Computed values

Within PBE+D2, a (11-20)-oriented surface of Al2CS [R3m, rhombohedral] (3.5 Å film) is found to have an ionization potential of 4.89 eV.